DFT results

A neutral S vacancy in beta-GaS in P63/mmc (S-rich) was studied in r²SCAN+rVV10, where its defect formation energy equals 3.21 eV.
A native Co interstitial in silver cobalt oxide (AgCoO2) in P63/mmc was studied in r²SCAN with HSE06 band edges, where its unpaired electrons (charge +1) equals 4 and its unpaired electrons (charge 0) equals 5.